Calculated properties

[rev-vdW-DF2] the reaction Ru(acac)2(CO)2* → Ru(acac)(CO)2* + acac* on Ru(10-15) precovered with 5.9 CO per nm², 1.69 nm² cell, acac: acetylacetonate (remark: this method missed its lab check on clean surfaces' barriers; DFT didn't follow the whole path): activation energy from the adsorbed reactant = 1.37 eV